Computed values

Q: What does PBEsol on HSE06 geometries give for the (v(Zn) + F(O)) complex in wurtzite ZnO (charge 0, spin 1/2, about C1 symmetry, nucleus: O with 3 Zn at 1.89 Å, 3.53 Å from the atom with the most spin)?
A: The isotropic ¹⁷O hyperfine coupling a is -4.71 MHz, the axial ¹⁷O hyperfine coupling b (A∥ = a + 2b) is -11.5 MHz, the quadrupole coupling eQVzz/h of ¹⁷O is 2.75 MHz and the net spin on the atom (in its Voronoi cell) is 0.076 electrons.

Q: What does DFT-HSE06 give for a Fe(Al) center in alpha-Al2O3 (charge -1, spin 2, about C1 symmetry, nucleus: O with 3 Al at 1.80 to 1.92 Å and 1 Fe at 2.00 Å, 2.0 Å from the atom with the most spin)?
A: The isotropic ¹⁷O hyperfine coupling a is -9.26 MHz, the axial ¹⁷O hyperfine coupling b (A∥ = a + 2b) is -1.99 MHz, the quadrupole coupling eQVzz/h of ¹⁷O is 1.96 MHz, the field-gradient asymmetry η is 0.55, the net spin on the atom (in its Voronoi cell) is 0.048 electrons and the net s spin on the atom (in its PAW sphere) is 0.004 electrons.

Task: estimate the PBEsol on HSE06 geometries result for a B(i) center in monoclinic HfO2 (charge -2, spin 1/2, about C1 symmetry, nucleus: O with 3 Hf at 2.02 to 2.13 Å, 2.68 Å from the atom with the most spin) (remark: this charge is never the stable one).
Answer: isotropic ¹⁷O hyperfine coupling a -10.7 MHz, axial ¹⁷O hyperfine coupling b (A∥ = a + 2b) -4.38 MHz, quadrupole coupling eQVzz/h of ¹⁷O 0.67 MHz and net spin on the atom (in its Voronoi cell) 0.033 electrons

Task: estimate the DD-PBE0 on HSE06 geometries result for the (Cu(i) + B(Si)) complex in alpha-quartz SiO2 (charge +1, spin 1/2, about C1 symmetry, nucleus: O with 2 Si at 1.65 to 1.66 Å, 2.44 Å from the atom with the most spin).
Answer: isotropic ¹⁷O hyperfine coupling a -18.5 MHz, axial ¹⁷O hyperfine coupling b (A∥ = a + 2b) -4.57 MHz, quadrupole coupling eQVzz/h of ¹⁷O -5.08 MHz and net spin on the atom (in its Voronoi cell) 0.022 electrons

Task: estimate the PBEsol on HSE06 geometries result for a v(Ga) center in β-Ga2O3 [C2/m] (charge +1, spin 1, on the Ga site with 4 O at a mean 1.84 Å, about C1 symmetry, nucleus: O with 1 O at 1.31 Å and 1 Ga at 1.99 Å, 5.6 Å from the atom with the most spin) (remark: a lower, rearranged state exists; the state is in doubt).
Answer: isotropic ¹⁷O hyperfine coupling a -9.67 MHz, axial ¹⁷O hyperfine coupling b (A∥ = a + 2b) -32.9 MHz, quadrupole coupling eQVzz/h of ¹⁷O -12.8 MHz and net spin on the atom (in its Voronoi cell) 0.389 electrons

Task: estimate the DD-PBE0 on HSE06 geometries result for an Al(Zr) center in m-ZrO2 (charge 0, spin 1/2, about C1 symmetry, nucleus: O with 3 Zr at 2.03 to 2.18 Å, 2.98 Å from the atom with the most spin) (remark: a lower, rearranged state exists).
Answer: isotropic ¹⁷O hyperfine coupling a -3.08 MHz, axial ¹⁷O hyperfine coupling b (A∥ = a + 2b) -3.81 MHz, quadrupole coupling eQVzz/h of ¹⁷O -0.92 MHz and net spin on the atom (in its Voronoi cell) 0.021 electrons

Q: What does DD-PBE0 on HSE06 geometries give for a vacancy of Mg next to a vacancy of O in MgO [Fm-3m] (charge -1, spin 1/2, about C4v symmetry, nucleus: O with 6 Mg at 2.09 to 2.11 Å, 6.33 Å from the atom with the most spin, mean of 4 alike)?
A: The isotropic ¹⁷O hyperfine coupling a is -1.14 MHz, the axial ¹⁷O hyperfine coupling b (A∥ = a + 2b) is -0.12 MHz, the quadrupole coupling eQVzz/h of ¹⁷O is 0.10 MHz and the net spin on the atom (in its Voronoi cell) is 0.001 electrons.

Q: What does r2SCAN on HSE06 geometries give for a Cu(In) center in bixbyite In2O3 [Ia-3] (charge +1, spin 3/2, on the In site with 6 O at a mean 2.18 Å, about C1 symmetry, nucleus: O with 1 Cu at 2.08 Å and 3 In at 2.16 to 2.22 Å, 2.08 Å from the atom with the most spin) (remark: the ground state is unsure; in a test radical the isotropic part was over 25% off the all-electron value)?
A: The isotropic ¹⁷O hyperfine coupling a is -16.0 MHz and the axial ¹⁷O hyperfine coupling b (A∥ = a + 2b) is -8.84 MHz.